HgGa4Sb4Te (R3m), +1% uniaxial strain along [11-20] by r2SCAN (remark: doubtful: differences from other cells or methods may come from unequal k-meshes, smearings or other settings; without LO-TO splitting) -> maximum zone-center phonon frequency (no LO-TO splitting) 221 cm^-1
L1₂-ordered AgPt$_3$, [001] axis strained uniaxially by -0.8% by PET-OMat-S (machine-learned potential) (remark: without LO-TO splitting) -> maximum zone-center phonon frequency (no LO-TO splitting) 188 cm^-1
GeS$_2$Se$_2$Ti (#156) by rVV10 (remark: without LO-TO splitting) -> maximum zone-center phonon frequency (no LO-TO splitting) 337 cm^-1
RuSi$_2$Zr$_2$ (#71) by r2SCAN (remark: without LO-TO splitting) -> maximum zone-center phonon frequency (no LO-TO splitting) 432 cm^-1
hexagonal Fe$_3$Sn, under uniaxial strain of +1% in the [1-100] direction, other dimensions fixed by PBEsol (remark: without LO-TO splitting) -> maximum zone-center phonon frequency (no LO-TO splitting) 267 cm^-1
F$_4$Fr$_5$H (#87) by PET-MAD-S 1.6 (machine-learned potential) (remark: without LO-TO splitting) -> maximum zone-center phonon frequency (no LO-TO splitting) 317 cm^-1
LiMgLaPd2 (I-4m2), +0.8% uniaxial strain along [100] by PET-OMAD-S (machine-learned potential) (remark: without LO-TO splitting) -> maximum zone-center phonon frequency (no LO-TO splitting) 404 cm^-1
Mg3Y3ZnSi2 (P-62m) by PBEsol (remark: without LO-TO splitting) -> maximum zone-center phonon frequency (no LO-TO splitting) 303 cm^-1